Computed values

DD-RSH-CAM run on GaN, silicon atom occupying a nitrogen lattice site (remark: a further charge may be stable; this method missed its lab check) finished: highest stable charge = 5 e, lowest stable charge = -1 e
r²SCAN run on InGaZnO4 quenched into the amorphous state at 3 K ps⁻¹, H atom (neighbours Zn at 1.66 Å (which has 3 O), In at 1.87 Å (5 O), Zn at 1.97 Å (4 O); nearest O at 2.45 and 2.48 Å) at an O vacancy holding one H (charge -1; as H on metal; the missing O was bonded to 1 In, 1 Ga and 2 Zn; nearest metals Zn at 1.6 Å, Zn at 1.9 Å, Ga at 2.2 Å, In at 2.6 Å and Ga at 3.0 Å) (remark: such values missed their lab check, which had only other elements; a learned potential made the glass; metals trap two of the electrons, and in HSE06 such forms are almost never as stable as charge +1) finished: quadrupole coupling C_Q of ²H = 0.039 MHz, field-gradient asymmetry η = 0.87
r2SCAN+rVV10 run on a-Al2O3 surface at a coverage of 7.2 OH/nm², band of the bend of OH bonded to Al (the lower in wavenumber of 2 such; one mode per cell), in-plane cell area of 1.1 nm² (remark: one small patch, and a learned potential made the glass; less sure, as it couples to atoms that were held) finished: share of the named motion in the band = 56 %
LAK on r2SCAN geometries run on amorphous multicomponent oxide with In, Ga and Zn cations in a mole ratio of 1:3:2, Zn atom (bonded to 4 O; 3.60 Å from the defect) at an O vacancy holding two H (charge 0; as two H on metals; the missing O was bonded to 2 Ga and 1 Zn; nearest metals Ga at 1.7 Å, Zn at 2.0 Å, Ga at 2.0 Å, Ga at 3.1 Å and In at 3.4 Å) (remark: such values missed their lab check; a learned potential made the glass) finished: quadrupole coupling C_Q of ⁶⁷Zn = 24.6 MHz
HSE06 run on monoclinic HfO2 in P21/c, interstitial Mo, charge +3, spin 1/2, about C1 symmetry, nucleus: Hf with 7 O at 2.06 to 2.21 Å, 2.89 Å from the atom with the most spin (remark: hardly checked against measurements for such a metal; the isotropic part lacks core polarization) finished: principal ¹⁷⁷Hf hyperfine value (smallest in size) = -3.84 MHz, principal ¹⁷⁷Hf hyperfine value (middle in size) = -9.21 MHz, principal ¹⁷⁷Hf hyperfine value (largest in size) = -10.8 MHz
r2SCAN-D4//ωB97X-D3(BJ) run on gaseous B(NMe2), name: (dimethylamido)boron (remark: this method's mean absolute error is over its lab check's limit) finished: vertical ionization energy = 8.13 eV
r2SCAN+rVV10 run on titanium film strained to the in-plane lattice constant of bare TaC(100), 2 atomic layers thick finished: work function = 3.34 eV, shortest distance from the first layer to substrate C = 2.09 Å, magnitude of the top layer's Hirshfeld spin moment per atom = 0.00 μB, top layer's d-band centre relative to the Fermi level = 1.04 eV
LAK run on CLu5Si3 in P6_3/mcm, No. 193, r2SCAN-relaxed structure finished: ballistic conductance per area (across the (0001) plane) = 0.395 ×10¹⁵ S/m², ballistic conductance per area (across the (10-10) plane) = 0.175 ×10¹⁵ S/m², ballistic conductance per area (across the (11-20) plane) = 0.174 ×10¹⁵ S/m², ballistic conductance per area (across the (10-11) plane) = 0.324 ×10¹⁵ S/m²
ωB97M(2) with measured sublimation enthalpies run on reaction IrCl(CO)3(g) + 1/2 [AlI3]2(g) → Ir(s) + AlClI2(g) + 3 CO(g) + 1/2 I2(g) (remark: the same calculation in ωB97M-V missed its lab check) finished: reaction enthalpy at 298 K = 2.36 eV
r2SCAN+rVV10 run on 8-formula-unit anatase TiO2 cell containing 2 Al_Ti and 1 oxygen vacancy (V_O), one quasirandom arrangement, vanishing stress tensor, sp. gr. P-1 (remark: not checked against measurements; the anatase cell is partly reconstructed) finished: mean bond length of Ti = 1.931 Å, shortest bond of Ti = 1.778 Å, effective coordination number of Ti = 5.4, largest displacement of Ti from its ideal site = 0.50 Å, mean bond length of Al = 1.819 Å, shortest bond of Al = 1.778 Å
harmonic transition-state theory on r2SCAN+rVV10//rev-vdW-DF2 run on the reaction SiH* → H* + Si* on Si-terminated ZrSi2(021) (axes c < a < b) (remark: the same calculation in rev-vdW-DF2 missed its lab check on barriers) finished: log10 of the forward rate constant in s⁻¹ (200 °C) = 6.9, log10 of the forward rate constant in s⁻¹ (300 °C) = 7.9, log10 of the forward rate constant in s⁻¹ (400 °C) = 8.7, log10 of the backward rate constant in s⁻¹ (300 °C, per site at unit coverages) = 6.0
PBE0-D3(BJ)//ωB97X-D3(BJ) run on gas-phase dissociation Ru(allyl)(CO)3 → Ru(allyl)(CO)2 + CO (remark: not checked against measurements) finished: bond dissociation energy at 0 K = 1.23 eV
HSE06 on r2SCAN geometries run on bismuth-doped SnO2 (space group P42/mnm) with 6.25% of the tin substituted (1.7×10²¹ dopant atoms/cm³), neutral dopants arranged periodically, fixed undoped r2SCAN cell, without spin-orbit interaction (remark: not checked against measurements) finished: shift of the valence band edge on doping (aligned at the host's cores) = -0.028 eV, spectral weight kept by the valence band edge = 99 %, share of the valence band edge on Bi = 0.0 %, spin splitting of the valence band edge (minority minus majority) = 0.028 eV
optB86b-vdW on r2SCAN geometries run on Al3Ti in I4/mmm, No. 139, cobalt diffusion via vacancies, on the Al sublattice, in a pair with one Al vacancy (remark: not checked against measurements; the host rearranges differently round the pair and the lone vacancy) finished: solute-vacancy binding energy (positive if they attract) = 0.30 eV
PBEsol ΔSCF on r2SCAN+rVV10 geometries run on pristine p(2×2)-reconstructed Si(100) with buckled dimers, I atom (bonded to Si, and to Si of the surface) of intact adsorbed SiH2I2, θ = 0.85 nm⁻² (remark: its lab check passed, but had no case like this; at best metastable, as a reacted form is lower) finished: core-level I 3d5/2 binding energy (from the vacuum level of the adsorbate-free surface, calibrated to one measured line) = 625.89 eV
LAK on r2SCAN geometries run on amorphous multicomponent oxide with In, Ga and Zn cations in a mole ratio of 2:1:3, O atom (neighbours Zn at 1.99 Å (which has 4 O), In at 2.17 Å (5 O), In at 2.17 Å (6 O), In at 2.22 Å (4 O); 2.69 Å from the defect) at an O vacancy holding one H (charge 0; as H on metal; the missing O was bonded to 3 In and 1 Zn; nearest metals In at 2.0 Å, In at 2.1 Å, Zn at 2.4 Å, Zn at 3.2 Å and Zn at 3.2 Å) (remark: a learned potential made the glass; it may ionize in a larger cell; this form is never the stable one in HSE06) finished: net s spin on the atom (in its PAW sphere) = 0.010 electrons, net p spin on the atom (in its PAW sphere) = 0.062 electrons
r2SCAN+rVV10 run on polar orthorhombic (Pca21) ZrO2 with Ba on 9.38% of the cation sites and compensating vacancies on 4.69% of the O sites, σ = 0, Zr29Ba3O61 SQS (one configuration), monodomain, direction 1 = longest axis, direction 3 = +P defined from the fluorite structure (remark: the polar phase is strongly distorted) finished: clamped-ion piezoelectric constant e33 = 0.36 C/m², internal-strain part of the piezoelectric constant e33 = -1.39 C/m², clamped-ion elastic constant C33 = 397 GPa
HSE06 run on free-standing 2H-MoS2 ML with Nb at one Mo site and an H atom adsorbed beside it (remark: the same atoms are lower as another defect; a lower bound, as the guest's own compounds aren't counted; not checked against measurements) finished: formation energy when neutral (Mo-rich, with Nb from bcc Nb and H from H2 gas) = -0.38 eV, formation energy when neutral (S-rich, with Nb from bcc Nb and H from H2 gas) = -3.30 eV
PBE0-D3(BJ)//ωB97X-D3(BJ) run on dissociative electron attachment to gas-phase SiF3I yielding F⁻ and SiF2I (remark: not checked against measurements) finished: thermochemical threshold energy at 0 K = 3.24 eV
vdW-DF2 run on SiI4 on clean Ru(0001), coverage 0.99 per nm², reacted: split into Si (on Ru) and 4 × I (on Ru), 4 I-Si bonds opened (remark: the same calculation in r2SCAN+rVV10 missed its lab check) finished: reactive adsorption energy from the gas (negative if exothermic) = -5.90 eV
r²SCAN run on wurtzite Al0.75Sc0.25N co-doped with Zn (8.33% of cation sites) and Si (8.33% of cation sites), zero pressure, one Al28Sc12Si4Zn4N48 SQS (remark: the same calculation in r2SCAN+rVV10 missed its lab check) finished: electromechanical coupling kt² = 12.6 %
scalar-relativistic CCSD(T) run on isolated system of one neutral phosphorus atom and one neutral copper atom, energies in the center-of-mass system, collision at zero impact parameter, lowest state found (remark: not checked against measurements) finished: distance of closest approach (at 1 eV) = 1.622 Å, distance of closest approach (at 3 eV) = 1.531 Å, distance of closest approach (at 10 eV) = 1.354 Å, distance of closest approach (at 30 eV) = 1.134 Å, distance of closest approach (at 100 eV) = 0.884 Å, distance of closest approach (at 300 eV) = 0.685 Å
rev-vdW-DF2 run on reaction TaH3(Cp)* → TaH2(Cp)* + H* on N-terminated ε-TaN(10-11) finished: Ta-H distance in the transition state (breaking bond) = 2.80 Å, magnitude of the transition state's imaginary frequency (rigid slab) = 608 cm-1, net Bader charge on the adsorbate in the transition state = -0.06 e, zero-point correction to the forward barrier = -0.10 eV
r2SCAN on r2SCAN+rVV10 geometries run on bare NiSi(010), in the setting Pnma, whose b is the shortest axis, Cl atom (in Cl2Sn; bonded to Sn, and to 2 Ni of the surface) of reacted SnCl4 (split into Cl2Sn (on Ni and Si) and 2 × Cl (on Si)), coverage 0.89 per nm² (remark: the thin slab distorts; the surface is metastable, as it has a lower form; other products may be lower) finished: Bader charge of Cl (ground state) = -0.60 e, Bader charge of Cl (with the core hole, counting its charge) = -0.04 e, adsorbate's gain of Bader electrons with the core hole (which overstates the charge transfer) = 0.58
a mean-field microkinetic model on r2SCAN+rVV10//rev-vdW-DF2 (worse than guessing on published processes) run on thermal ALD of TiSi2 on Si-terminated C54-TiSi2(111) from TiBr4, then SiH3Cl, doses: 10 Pa for 2 s then 100 Pa for 10 s, with 5 s purges (remark: this model missed its lab check; depends on steps whose barriers are unknown; some by-products' volatility is assumed; saturation is unsure, as dense layers rebuild the surface; no growth of TiSi2; that may be false, as this functional puts deposition too far uphill) finished: net Si growth per cycle (100 °C) = 0.00 atoms/nm², net Ti growth per cycle (100 °C) = 0.00 atoms/nm², net Si growth per cycle (300 °C) = 0.00 atoms/nm², net Ti growth per cycle (300 °C) = 0.00 atoms/nm²
PBEsol run on Ta in Im-3m, No. 229, substitutional scandium atom (remark: this method missed its lab check) finished: relaxation volume = 3.1 Å³, slope of the formation energy with tensile biaxial strain in the (110) plane = -39 meV/%, slope of the formation energy with tensile strain under uniaxial stress along [100] = -11 meV/%
PBE0-D3(BJ)//ωB97X-D3(BJ) run on reaction Fe(CO)3(PH3)(g) → Fe(CO)3(g) + PH3(g) (remark: not checked against measurements; a ground state's spin is unsure) finished: bond dissociation energy at 0 K = 1.22 eV
r²SCAN run on AlMo3 in Pm-3n, No. 223, interstitial hydrogen atom, another low-energy site, H with 3 Mo and 1 Al neighbors, 1.70 Å from the nearest ideal Mo lattice position (remark: not checked against measurements) finished: relative energy (above r2SCAN's most stable site, which has H next to 3 Mo and 1 Al; without zero-point energy) = 0.17 eV
PBEsol run on 180° ferroelectric domain wall lying in the (31-40) plane of wurtzite ZnS, kinked IDB*, kink spacing 3½ cells, migrating by kink motion, +2% biaxial strain perpendicular to the polar axis (remark: not checked against measurements) finished: wall energy = 146.3 mJ/m², barrier for the whole wall to move one step = 58.3 mJ/m², change in polarization across the wall = 122.8 μC/cm²
HISS run on A-type La2O3, manganese atom occupying a lanthanum lattice site, spin state with total moment 3 μB for defect charge +1 and 4 μB for defect charge 0, metastable form of the defect at charge +1 (remark: one charge is never the lowest (negative U); may be a broken-symmetry spin state) finished: mass-weighted displacement ΔQ between the charge states (+1/0) = 3.69 amu^½ Å, largest displacement of an atom between the charge states (+1/0) = 0.20 Å
LAK run on F on O's site in a stack of amorphous HfO2 between TiN(001) electrodes, 2.0 Å from the electrode's outer plane at interface 1, at a site bonded to 2 Hf + 1 Ti, 8.6×10¹³ per cm² (remark: one site in one model) finished: number of Bader electrons that the electrode gains from the defect = 0.48, Bader charge of the F atom = -0.82 e
ωB97M-V//ωB97X-D3(BJ) run on gas-phase ion-pair formation e⁻ + nBuOH → nBu⁺ (rearranged) + OH⁻ + e⁻, parent molecule: 1-butanol (remark: not checked against measurements) finished: thermochemical threshold energy at 0 K = 9.22 eV